First-principles data

DD-PBE0 on HSE06 geometries gives Mo_Zn in ZnO (zinc oxide) (charge +3, spin 1/2, about Cs symmetry, nucleus: Zn with 4 O at 1.90 to 2.20 Å, 3.12 Å from the atom with the most spin, mean of 2 alike) a C_Q(⁶⁷Zn) of 40.8 MHz and a ∫(ρ↑ − ρ↓) dV over the atom's Voronoi cell of 0.006 electrons.
HSE06 predicts that Zn on Ga's site next to Zn on Ga's site in zinc-blende GaP (F-43m) (charge -1, spin 1/2, about C2v symmetry, nucleus: Zn with 4 P at 2.35 to 2.39 Å, part of the defect, 2.39 Å from the atom with the most spin, mean of 2 alike) (remark: probably depends on the cell's size) has a C_Q(⁶⁷Zn) of 11.1 MHz, an asymmetry parameter of the electric-field-gradient (EFG) tensor of 0.50, a ∫(ρ↑ − ρ↓) dV over the atom's Voronoi cell of 0.034 electrons, an integrated s spin density inside the atomic PAW sphere of -0.003 electrons, a p-orbital spin population in the atom's PAW sphere of 0.015 electrons and an atomic d spin population ρ_d (PAW sphere) of 0.011 electrons.
PBEsol on HSE06 geometries gives Mn on Ga's site in InGaZnO4 (P2/m) (Ga and Zn ordered in rows, charge -1, spin 5/2, about Cs symmetry, nucleus: Zn with 4 O at 1.93 to 2.01 Å, 3.33 Å from the atom with the most spin, mean of 2 alike) (remark: the sign means little, as η is near 1) a C_Q(⁶⁷Zn) of -8.10 MHz.
PBEsol on HSE06 geometries predicts that the Zn_Ga-Fe_Ga associate in GaN (gallium nitride) (charge 0, spin 2, about C1 symmetry, nucleus: Zn with 4 N at 1.99 to 2.13 Å, part of the defect, 3.19 Å from the atom with the most spin) has a C_Q(⁶⁷Zn) of 23.8 MHz and a ∫(ρ↑ − ρ↓) dV over the atom's Voronoi cell of 0.001 electrons.